At the r²SCAN level, Li<sub>2</sub>CaNpSe<sub>4</sub> (space group P2/m) shows a modulus of the Np atomic spin moment with SO coupling of 2.89 μ_B.